DFT results

When HfZrPtSe$_{6}$ [#156] (under biaxial strain of +0.5% in the (0001) plane) is calculated with optPBE-vdW, the strain-induced change in total energy is 0.506 meV/atom and the average in-plane stress (σ$_{xx}$ + σ$_{yy}$)/2 (tensile > 0) is 0.664 GPa. We ran r2SCAN+D4 on antifluorite Mg$_{2}$C (under biaxial strain of +2.25% in the (110) plane) and found that its strain-induced change in total energy is 9.336 meV/atom and its average in-plane stress (σ$_{xx}$ + σ$_{yy}$)/2 (tensile > 0) is 4.811 GPa. We ran LAK on ZrTiPt2Si2 [P-4m2] (-4.5% biaxial strain in the (001) plane, other dimensions held) and found that its strain-induced change in total energy is 94.42 meV/atom and its average in-plane stress (σ$_{xx}$ + σ$_{yy}$)/2 (tensile > 0) is -20.30 GPa. We ran PBEsol on InAl2P2As [I-4m2] (-1.5% biaxial strain in the (110) plane) and found that its strain-induced change in total energy is 3.596 meV/atom and its average in-plane stress (σ$_{xx}$ + σ$_{yy}$)/2 (tensile > 0) is -1.678 GPa. When Be$_{5}$STe$_{4}$ [#160] (+2% biaxial (10-10) strain at constant perpendicular cell length) is calculated with PBEsol, the strain-induced change in total energy is 7.854 meV/atom and the average in-plane stress (σ$_{xx}$ + σ$_{yy}$)/2 (tensile > 0) is 2.949 GPa. We ran r2SCAN+SOC on chalcopyrite AgInTe$_{2}$ (under biaxial strain of -1.6% in the (100) plane) and found that its strain-induced change in total energy is 2.254 meV/atom and its average in-plane stress (σ$_{xx}$ + σ$_{yy}$)/2 (tensile > 0) is -0.668 GPa. When La$_{5}$Ag [#123] (+3% biaxial (110) strain at constant perpendicular cell length) is calculated with PET-OMat-S (machine-learned potential), the strain-induced change in total energy is 10.93 meV/atom and the average in-plane stress (σ$_{xx}$ + σ$_{yy}$)/2 (tensile > 0) is 1.620 GPa. We ran SevenNet-l3i5 (machine-learned potential) on Hf$_{4}$SnPbAs$_{6}$ [#121] (under biaxial strain of +1.6% in the (100) plane) and found that its strain-induced change in total energy is 6.870 meV/atom and its average in-plane stress (σ$_{xx}$ + σ$_{yy}$)/2 (tensile > 0) is 3.296 GPa. We ran PBEsol on NaAg$_{3}$ZrSe$_{4}$ [#215] (under biaxial strain of +2% in the (111) plane) and found that its strain-induced change in total energy is 2.235 meV/atom and its average in-plane stress (σ$_{xx}$ + σ$_{yy}$)/2 (tensile > 0) is 0.694 GPa. We ran rigid-ion Morse (force field) on Sr6ZrO8 [Fm-3m] (+1.5% uniaxial strain along [111]) and found that its strain-induced change in total energy is 1.102 meV/atom and its uniaxial stress (tension positive) is 1.341 GPa. We ran LDA on MgZn$_{3}$Se$_{3}$Te [#38] (under biaxial strain of -1.5% in the (001) plane) and found that its strain-induced change in total energy is 2.495 meV/atom and its average in-plane stress (σ$_{xx}$ + σ$_{yy}$)/2 (tensile > 0) is -1.100 GPa. When InGa3As3N [Pm] (+3.6% uniaxial strain along [001], other dimensions held) is calculated with r2SCAN+D3(BJ)-ATM, the strain-induced change in total energy is 12.19 meV/atom and the uniaxial stress (tension positive) is 5.149 GPa. We ran LDA on rutile SnO2 [P42/mnm] (+3.6% uniaxial strain along [001], other dimensions held) and found that its strain-induced change in total energy is 18.25 meV/atom and its uniaxial stress (tension positive) is 13.69 GPa. When Si$_{2}$CN$_{4}$ [#41] (under uniaxial strain of -1.2% in the [100] direction) is calculated with GFN1-xTB (tight binding), the strain-induced change in total energy is 0.780 meV/atom and the uniaxial stress (tension positive) is -1.444 GPa. We ran PET-OMat-S (machine-learned potential) on Ag5Sn [P-62m] (+1% biaxial strain in the (0001) plane) and found that its strain-induced change in total energy is 1.390 meV/atom and its average in-plane stress (σ$_{xx}$ + σ$_{yy}$)/2 (tensile > 0) is 1.154 GPa. We ran PET-OMAD-S (machine-learned potential) on NaYAs$_{2}$O$_{7}$ [#5] (under uniaxial strain of -2% in the [100] direction) and found that its strain-induced change in total energy is 1.479 meV/atom and its uniaxial stress (tension positive) is -1.620 GPa. We ran r2SCAN+SOC on Mo$_{3}$WO$_{12}$ [#1] (under biaxial strain of -1.5% in the (001) plane) and found that its strain-induced change in total energy is 1.704 meV/atom and its average in-plane stress (σ$_{xx}$ + σ$_{yy}$)/2 (tensile > 0) is -1.481 GPa. When MgZnS$_{2}$ [#156] (under uniaxial strain of +2% in the [1-100] direction) is calculated with vdW-DF-cx, the strain-induced change in total energy is 1.653 meV/atom and the uniaxial stress (tension positive) is 1.309 GPa. When AgHg$_{2}$InSe$_{4}$ [#121] (under biaxial strain of -2% in the (001) plane) is calculated with rev-vdW-DF2, the strain-induced change in total energy is 2.357 meV/atom and the average in-plane stress (σ$_{xx}$ + σ$_{yy}$)/2 (tensile > 0) is -0.645 GPa. We ran MACE-MPA-0 (machine-learned potential) on In$_{3}$AlNP$_{3}$ [#8] ([001]–[010] shear strain: +1.8%) and found that its strain-induced change in total energy is 0.626 meV/atom and its shear stress σ$_{s}$ is 0.530 GPa. When TaNbMo6 [P4/mmm] (+2% biaxial strain in the (100) plane, other dimensions held) is calculated with PET-MAD-S 1.6 (machine-learned potential), the strain-induced change in total energy is 15.65 meV/atom and the average in-plane stress (σ$_{xx}$ + σ$_{yy}$)/2 (tensile > 0) is 7.466 GPa. We ran r²SCAN on BeCdZn$_{2}$S$_{4}$ [#160] (under biaxial strain of -3% in the (0001) plane) and found that its strain-induced change in total energy is 16.01 meV/atom and its average in-plane stress (σ$_{xx}$ + σ$_{yy}$)/2 (tensile > 0) is -4.538 GPa. When HgGa2S2Se2 [C2] (+3% shear strain between [100] and [010]) is calculated with r²SCAN, the strain-induced change in total energy is 2.121 meV/atom and the shear stress σ$_{s}$ is 0.923 GPa. When alpha-V2O5 [Pmmn] (+1% biaxial strain in the (001) plane) is calculated with MACE-MPA-0 (machine-learned potential) (remark: doubtful: it relaxed to a cell whose proportions differ from the given one's by over 8%), the strain-induced change in total energy is 1.945 meV/atom and the average in-plane stress (σ$_{xx}$ + σ$_{yy}$)/2 (tensile > 0) is 2.178 GPa. When Cd$_{3}$Se$_{2}$Te [#156] (+3% biaxial (0001) strain at constant perpendicular cell length) is calculated with rSCAN, the strain-induced change in total energy is 16.14 meV/atom and the average in-plane stress (σ$_{xx}$ + σ$_{yy}$)/2 (tensile > 0) is 2.807 GPa. We ran rigid-ion Morse (force field) on rutile GeO$_{2}$ (under uniaxial strain of +0.8% in the [001] direction) and found that its strain-induced change in total energy is 0.849 meV/atom and its uniaxial stress (tension positive) is 3.609 GPa. We ran SevenNet-0+D3(BJ) (machine-learned potential) on KCdSbCl$_{6}$ [#149] (under biaxial strain of -1% in the (0001) plane) and found that its strain-induced change in total energy is 0.606 meV/atom and its average in-plane stress (σ$_{xx}$ + σ$_{yy}$)/2 (tensile > 0) is -0.320 GPa. When PbSnTeSe [P21/m] (+2.4% shear strain between [100] and [010]) is calculated with r²SCAN, the strain-induced change in total energy is 1.649 meV/atom and the shear stress σ$_{s}$ is 0.707 GPa. When LiIn$_{2}$SbTe$_{2}$ [#119] (under biaxial strain of -1.5% in the (110) plane) is calculated with PET-OMAD-S (machine-learned potential), the strain-induced change in total energy is 1.810 meV/atom and the average in-plane stress (σ$_{xx}$ + σ$_{yy}$)/2 (tensile > 0) is -0.572 GPa. When CsPbBr3 [Cmcm] (+3.6% biaxial strain in the (010) plane) is calculated with r²SCAN, the strain-induced change in total energy is 6.751 meV/atom and the average in-plane stress (σ$_{xx}$ + σ$_{yy}$)/2 (tensile > 0) is 0.810 GPa. We ran PBEsol on CdZn$_{3}$O$_{4}$ [#160] (-2.4% biaxial (11-20) strain at constant perpendicular cell length) (remark: doubtful: two programs disagree under PBEsol) and found that its strain-induced change in total energy is 14.21 meV/atom. When MgMoN2 [P63/mmc] (+3% biaxial strain in the (0001) plane) is calculated with optB88-vdW, the strain-induced change in total energy is 33.96 meV/atom and the average in-plane stress (σ$_{xx}$ + σ$_{yy}$)/2 (tensile > 0) is 17.18 GPa.